HSE06 predicts that a C(O)-C(O) pair in alpha-alumina (q = 0, S = 1, approximate C1 symmetry) has an integrated spin density summed over all Al sites of 0.44 electrons, an integrated spin density summed over all C sites of 1.30 electrons and an integrated spin density summed over all O sites of 0.26 electrons.
DD-PBE0 on HSE06 geometries gives Co(Al) in wurtzite aluminum nitride (q = -2, S = 1, approximate C1 symmetry) an integrated spin density summed over all Al sites of -0.01 electrons, an integrated spin density summed over all Co sites of 1.94 electrons and an integrated spin density summed over all N sites of 0.07 electrons.